{"formula": "TiPt2Zn", "sg": "No. 139", "xc": "r2SCAN", "net magnetic moment μ [μB per atom]": 0.00}
{"formula": "TaVTe", "sg": "No. 129", "xc": "PBE", "net magnetic moment μ [μB per atom]": 0.00}